DFT results

orthorhombic OsRuB4 in Pmm2, biaxially strained by +2% in the (001) plane by PBEsol -> density of states within about 0.2 eV of the Fermi level 0.218 states/eV per atom, energy relative to the unstrained cell 14.31 meV/atom, mean in-plane stress, positive in tension 12.31 GPa
Ba2BiNbO6 in Amm2 by SevenNet-0 (machine-learned potential) -> volume 17.5 Å³/atom